Computed values

Ga2 Ti1, (001)-oriented slab, about 12 Å thick, with Ge for the outermost Ga
functional: DFT-PBEsol
WF: 4.0 eV

C1 N4 Zr5 [Immm], (0 1 0) surface plane, 6.9 Å film
functional: hybrid DFT (HSE06)
WF: 2.3 eV

Mg5In2Ga [I4/mmm], (100) surface, 11.1 Å film
functional: hybrid DFT (HSE06)
WF: 3.8 eV

Ni4 Pd1, (110)-oriented slab, about 9 Å thick ({100} on the underlying cubic axes), with Pt for the outermost Pd
functional: HISS
remark: doubtful: the run may have ended in a false, metastable or unconverged electronic or spin state
WF: 4.9 eV

Au8Ag3Al2 [Cmmm], (010) surface, 7.5 Å film
functional: DFT (r2SCAN)
remark: doubtful: the k-mesh, or the interpolation on it, may be too coarse
WF: 4.3 eV

Ag1 Al1 Zr1, (100)-oriented slab, about 11 Å thick, with Pd for the outermost Ag
functional: HISS
WF: 3.8 eV

C3 Hf2 Zr2 [P-1], (0 0 1) surface plane, 16.8 Å film
functional: r2SCAN+SOC
WF: 3.1 eV

TaNb2Mo3 [Amm2], (110) surface, 7.8 Å film
functional: hybrid DFT (HSE06)
WF: 3.8 eV